Calculated properties

crystal; space group; theory; remark; result
SrTi–a-HfO2 interface; -; r2SCAN with HSE06 band edges; "a learned potential made the glass; doubtful"; hole barrier 4.61 eV
Bi2Ti4O11 (100)/Cu3TaS4 (100); -; r2SCAN+rVV10; -; shortest distance across 1.83 Å
FeGa4; No. 229; r²SCAN; -; volume 17.0 Å³/atom
W (110)/TiO2-terminated SrTiO3 (001); -; r2SCAN+rVV10; -; spacing 2.11 Å
P63/mmc SrIn2P2(0001) on R-3c Al2O3(0001); -; r2SCAN+rVV10; -; "work of separation 0.831 J/m²; shortest distance across 2.22 Å; interface dipole -0.0403 eV"
TiCrC2; No. 166; r²SCAN; -; "density 5.45 g/cm³; energy above competing phases 67 meV/atom; cohesive energy 6.27 eV/atom; states at Fermi level 0.49 per eV per atom"
Au (111)–1L ZrSe2 interface; -; r2SCAN+rVV10 with HSE06 band edges; this method failed a lab check: a barrier's change between two contacts, against spectra; "electron barrier 0.255 eV; hole barrier 0.787 eV"
Fd-3m LaRh2(110) on Pnma SrTa2O6(100); -; r2SCAN+rVV10; this method failed a lab check: work of separation; work of separation 1.71 J/m²
PbClF (001) grown on Li3P (10-11); -; r2SCAN+rVV10 with HSE06 band edges; -; "valence offset (film less substrate) -2.83 eV; conduction offset (film less substrate) 0.170 eV"
Mg0.8125Zn0.1875Se/MgTe0.5625S0.4375 heterojunction, (110) orientation, at the in-plane lattice constant of InP; -; HSE06 + SOC; -; "electron barrier from the first layer into the second 0.391 eV; hole barrier from the first layer into the second -0.915 eV; calculated first layer's gap 3.21 eV; calculated second layer's gap 2.69 eV"
Ta6S (10-1)/Cu (100), lattice match 2; -; r2SCAN+rVV10; -; "work of separation 3.14 J/m²; shortest distance across 2.34 Å; contact potential -0.695 eV"
CaHCl (001) grown on Cu2ZnGeSe4 (001); -; r2SCAN+rVV10 with HSE06 band edges; -; "valence offset (film less substrate) -2.10 eV; conduction offset (film less substrate) 2.03 eV"